{"compound": "hydroxylated monoclinic ZrO2 (-111) surface with a bridging OH density of 4.5 nm⁻²", "system": "reaction [C2H5O]* + MoO2Cl2 → Cl* + [C2H5O]MoO2Cl at a full inhibitor layer of ethanol (bound by EtOH + OH* → C2H5O* + H2O; 4.5 per nm²), less one molecule per cell,, 1.33 nm² cell", "method": "optB88-vdW//r²SCAN+rVV10", "remark": "not checked against measurements", "reaction energy including product desorption, relative to the separated reactants [eV]": -0.19}
{"compound": "gaseous ZrMeCl⁺", "system": "doublet, cation of: chloro(methyl)zirconium", "method": "ωB97X-D3(BJ)", "zero-point energy [eV]": 0.945, "smallest harmonic wavenumber [1/cm]": 85, "ω_max (harmonic) [1/cm]": 3117}